Calculated properties

With r²SCAN, we obtain for Ta2Se5 in Cmmm a mass density of 6.333 g cm⁻³, a mean nearest-neighbour distance of 2.502 Å, a lattice constant a of 5.135 Å, a unit-cell parameter b of 15.53 Å, a length of lattice vector c of 4.977 Å and a Se-site bond distance averaged over the first neighbor shell of 2.540 Å.